First-principles data

La3Ag in P4/mmm, (101) surface by r2SCAN => work function 3.2 eV
Mg$_2$Ba$_4$B$_3$C$_9$O$_{15}$N$_9$ in R3, gap: HSE06, wavelength: 589, thickness: 500 by r2SCAN => computed Kane energy of the transition across the least direct gap 0.06 eV
La$_2$W$_3$O$_{12}$ (lanthanum tungsten oxide) in P$\bar{1}$ by r2SCAN0 => computed band gap 7.2 eV
GaSiCN in P3m1 by HSE06 => volume 11 Å³/atom
Sc$_6$TeO$_{12}$ in R$\bar{3}$ by HSE06 => highest vibration at Γ, without the longitudinal shift, in HSE06 775 cm⁻¹, strength of the strongest infrared line in HSE06 3365 km/mol per formula unit, strength per volume of all the infrared lines in HSE06 87.81 km/mol per Å³, share of the strongest infrared line in the strength of all, in HSE06 18 %
MnNb2O6 in Pbcn by PBEsol+U (remark: without LO-TO splitting) => highest zone-center phonon 854 cm-1
TeSe$_2$ in P2/c, temperature: 300, bands: hse06, carriers: holes, doping: 19 by r2SCAN's bands fitted to HSE06's (with spin-orbit coupling) => band gap of the bands used, in HSE06 with spin-orbit coupling 1.36 eV
PtSc$_6$N$_4$ (platinum scandium nitride) in I4/mmm by r2SCAN => bulk modulus 168 GPa
Ag2PdO3 in P63cm by strained cells' levels (r2SCAN, without spin-orbit coupling) => electrons' deformation potential 2.9 eV
Cu$_2$V$_2$O$_7$ (copper vanadium oxide) in P2$_1$/c, gap: HSE06, wavelength: 193, period: 100, width: 30, height: 150 by Meep, on r2SCAN+U with the gap of HSE06 => wire-grid extinction ratio at 193 nm 37.3 dB, wire-grid transmittance at 193 nm 24 %
AlAsO$_3$ in R$\bar{3}$ by r2SCAN => bulk modulus 43 GPa
Y$_3$Au$_3$Bi$_4$ intermetallic in I$\bar{4}$3d by r2SCAN+rVV10 => formation energy -0.8 eV/atom
Mn$_3$FePd$_6$ intermetallic in Cm by r2SCAN => largest atomic moment 4.14 μB, magnetisation 0.00 T, size of the spin polarisation at Fermi level 0.00 %, lead of parallel spins over the best other order -69 meV per magnetic atom
W$_5$B$_2$C$_4$ in P6$_3$/mmc by r2SCAN => volume 10 Å³/atom
Li$_3$CrF$_6$ (lithium chromium fluoride) in R3 by r2SCAN+U => density 3.20 g/cm³, energy above competing phases -11 meV/atom
NaBaP (sodium barium phosphide) in P$\bar{6}$2m, element: Ba by r2SCAN+rVV10 => lowest frequency by r2SCAN with dispersion forces among the optical phonons at the zone's centre and the waves that double the cell 47 cm⁻¹
LiNi7O8 in Fm-3m by r2SCAN+DMFT at 600 K => resistivity's change with a tenth of the assumed scattering rate 8 %, paramagnet's electronic thermal conductivity at 600 K by DMFT 2.5 W/(m K)
ScGa7P8 in F-43m by r2SCANh => volume 21 Å³/atom
SnGeSe2 in R3m by HSE06 => formation energy -0.3 eV/atom
ordered Ga$_{0.5}$Al$_{0.5}$F$_3$ in R32 by Boltzmann equation in r2SCAN => share of the lattice thermal conductivity that is tunnelling between modes at 300 K by the Boltzmann equation in r2SCAN 6.94 %, ratio of the best direction's lattice thermal conductivity to the worst's at 300 K by the Boltzmann equation in r2SCAN 1.35, lattice thermal conductivity in its worst direction at 300 K by the Boltzmann equation in r2SCAN 8.04 W/(m K), mean width of the phonons, as a share of their frequency, at 300 K by the Boltzmann equation in r2SCAN 1.46 %, mean lattice thermal conductivity in r2SCAN at 300 K 9 W/(m K)
GaZnAsS in Pmm2, carriers: holes by HSE06 (remark: or more) => hole mass in HSE06, in the heaviest direction 50 mₑ
Sc2MgB6 in R-3m by r2SCAN => density 3.33 g/cm³, cohesive energy 5.86 eV/atom, states at Fermi level 0.223 per eV per atom
huntite CaMg$_3$C$_4$O$_{12}$, (31$\bar{4}$2) surface plane by r2SCAN => surface energy 0.9 J/m2
Mo$_2$Si$_2$P$_5$ in R3m, spin-orbit: if heavy by isotropic Eliashberg theory in r2SCAN => superconducting temperature by isotropic Eliashberg theory 0.0 K
K$_2$GeH$_3$ in P3m1 by r2SCAN => width of the clear window above the lowest plasmon 1.63 eV, width of the hyperbolic range of photon energy 1.00 eV, chroma C* 27, lightness L* 39, redness a* 7, yellowness b* 26
CaV$_2$O$_6$ (calcium vanadium oxide) in P$\bar{3}$ by r2SCAN => computed band gap 2.9 eV
Sn$_2$Na$_4$Sb$_2$IBr in R3m, temperature: 600, bands: hse06, carriers: electrons, doping: 19 by r2SCAN's bands fitted to HSE06's (with spin-orbit coupling) => band gap of the bands used, in HSE06 with spin-orbit coupling 1.07 eV
Al$_7$O$_{23}$P$_5$ in P1 by r2SCAN => density 2.27 g/cm³, energy above competing phases 54 meV/atom, cohesive energy 5.94 eV/atom
Th$_3$SnO$_8$ (thorium tin oxide) in Pca2$_1$, (141) surface plane by r2SCAN => surface energy 1.1 J/m2
BeCu$_2$SiSe$_4$ in I$\bar{4}$ by r2SCAN => electronic permittivity by r2SCAN 7.95
Ca$_4$MgNi$_3$H$_{12}$ (calcium magnesium nickel hydride) in Im$\bar{3}$m by r2SCAN => bulk modulus 84 GPa
Mg$_2$Rh$_3$Si (magnesium rhodium silicide) in R$\bar{3}$m by r2SCAN => shear modulus 68 GPa, Young's modulus 177 GPa